Calculated properties

Compound, Case, Theory, Remark, Result
otherwise clean Si(001)-2×1, "reaction C2H5* → H* + C2H4(g) (β-hydride elimination; the group's β H atom goes to a surface Si atom that is two bonds from its site) at the two atoms of one dimer (Si-C2H5 and Si-H), 2.36 nm² cell", rev-vdW-DF2//r2SCAN+rVV10, "not checked against measurements; a state with two lone dangling bonds may have a lower, spin-polarized form", "reaction barrier 1.74 eV; reverse activation barrier measured from the adsorbed final state 0.46 eV; E_a,overall incl. desorption (largest energy increase from any state to a later one) 1.96 eV"
H-covered Ge(110) with one adatom bound to each topmost Ge, "etch step (*Ge)(*GeH)2GeH + H2O(g) → (*Ge)(*GeH)GeH(OH) + *GeH2 (H2O breaking the Ge-Ge chain bond), 1.36 nm² supercell", HSE06-D3(BJ)//r2SCAN+rVV10 with a ωB97M-V cluster correction, r2SCAN+rVV10 missed its lab check on barriers, "E_act (adsorbed reactants → TS) 2.00 eV; transition-state energy minus the sum of the isolated reactant energies 1.87 eV; E_a,rev 0.95 eV; overall energy barrier (largest rise from any state to a later one) 2.00 eV"
methylated amorphous SiO2 with 2.8 Si-CH3/nm² and 1.4 OH/nm² (model of SiOCH), "reaction Ru(C6H6)(chd) → Ru(C6H6)* + chd (with further changes of bonds; Ru(C6H6)(chd) = (benzene)(1,3-cyclohexadiene)ruthenium), 1.45 nm² surface unit cell", rev-vdW-DF2//r2SCAN+rVV10, r2SCAN+rVV10 missed its lab check on barriers; a lower path may exist; one patch of a glass that a learned potential made; other bonds change too; the slab may have a lower form, "surface reaction barrier starting from the adsorbed state 2.02 eV; transition-state level, with the zero of energy at the separated reactants 1.33 eV"
"amorphous Si3N4 film surface with NH2 and NH site densities of 4.3 and 4.3 nm⁻², respectively", "reaction N-H* + Ru(dmpd)2 → N-Ru(dmpd)* + Hdmpd (Ru(dmpd)2 = bis(2,4-dimethylpentadienyl)ruthenium), 1.16 nm² surface unit cell", HSE06-D3(BJ)//r2SCAN+rVV10, r2SCAN+rVV10 missed its lab check on barriers; its edge-sharing tetrahedra may be unusually reactive; one patch of a glass that a learned potential made; the slab has a lower form, "surface reaction barrier starting from the adsorbed state 1.28 eV; transition-state level, with the zero of energy at the separated reactants 0.27 eV"
bare Ru(0001), "reaction BuPO3H2 → O2P(OH)Bu* + H* (by O-H scission; BuPO3H2 = butylphosphonic acid), 1.01 nm² cell", rev-vdW-DF2//r2SCAN+rVV10, r2SCAN+rVV10 missed its lab check on barriers, "surface reaction barrier starting from the adsorbed state 0.29 eV; transition-state level, with the zero of energy at the separated reactants -1.16 eV"
"fully strained Si0.25Ge0.75(001)-(2×1) on the Si lattice, H-covered, in-plane strain −3.0%", "reaction H* + H* → H2(g) (recombinative desorption) at the two atoms of one dimer (Si-H and Si-H), surface cell area 2.36 nm²", HSE06-D3(BJ)//r2SCAN+rVV10 with a ωB97M-V cluster correction, r2SCAN+rVV10 missed its lab check on barriers; one random arrangement of the alloy, reaction barrier 2.87 eV; reverse activation barrier measured from the adsorbed final state 0.69 eV
"α-phase Al2O3(0001) surface after hydroxylation, with an areal density of bridging OH of 15.3 nm⁻²", "reaction O-H* + O-SiH2(NEt2)* → (O)2SiH2* + HNEt2 (later ligand exchange; following O-H* + SiH2(NEt2)2 → O-SiH2(NEt2)* + HNEt2; the grafted Si is bonded to one O of the surface), surface cell area 1.37 nm²", r2SCAN+rVV10, this method missed its lab check on barriers; a higher saddle may lie on the way, reaction barrier 0.81 eV; reverse activation barrier measured from the adsorbed final state 0.32 eV
vicinal 4H-SiC(000-1) surface with bilayer steps and H termination, "reaction SiH2Cl2(g) + H* → SiH2Cl* + HCl(g) (exchange with a surface group; the two bonds swap partners) at a surface Si atom at a step's edge, surface cell area 2.62 nm²", HSE06-D3(BJ)//r2SCAN+rVV10, not checked against measurements; a higher saddle may lie on the way, "barrier height referenced to the adsorbed state 2.45 eV; ΔE‡ measured from the infinitely separated reactants 1.92 eV; reverse activation barrier measured from the adsorbed final state 1.55 eV; E_a,overall incl. desorption (largest energy increase from any state to a later one) 2.45 eV"
amorphous Ta2O5 surface model with OH at 4.7 nm⁻² and a bound Mo(CO)5 species produced from Mo(CO)6 with loss of CO, "reaction Mo(CO)5* + H2 → Mo(CO)4(H2)* + CO, 1.27 nm² surface unit cell", ωB97M-V//r2SCAN+rVV10, not checked against measurements; one patch of a glass that a learned potential made; the adsorbed and transition states count from slightly different forms of the surface; the ligand could probably leave far faster unaided; the reference surface relaxed to a lower form; the saddle may be that of another motion; the slab has a lower form, surface reaction barrier starting from the adsorbed state 0.87 eV
pristine Si0.5Ge0.5(100) with tilted dimers in a p(2×2) arrangement, "reaction SiH2Cl2 → SiH2Cl* + Cl*, 1.22 nm² surface unit cell", HSE06-D3(BJ)//r2SCAN+rVV10, "r2SCAN+rVV10 missed its lab check on barriers; a lower path may exist; a lower, reacted state exists; one random arrangement of the alloy", surface reaction barrier starting from the adsorbed state 0.14 eV
"Cu native-oxide surrogate, Cu2O(100) with 5.6 bridging OH per square nanometer", "reaction C2H3O2* + H2 → AcOH + H* at a full inhibitor layer of acetic acid (bound by AcOH + OH* → C2H3O2* + H2O; 5.6 per nm²), 1.43 nm² surface unit cell", optB88-vdW//r2SCAN+rVV10, r2SCAN+rVV10 missed its lab check on layers' densities and losses; a lower path may exist; the reference surface relaxed to a lower form, "surface reaction barrier starting from the adsorbed state 0.92 eV; transition-state level, with the zero of energy at the separated reactants 0.86 eV"
bare anatase TiO2(101), "etch step *OH + *OH → *O + H2O(g) (H2O forming from OH and a neighbouring OH; once the site has reacted with 2 HF), 1.16 nm² cell", rev-vdW-DF2//r2SCAN+rVV10, not checked against measurements; the initial surface may have a lower form, activation energy E_a 0.58 eV; reverse reaction barrier with the products still adsorbed 0.27 eV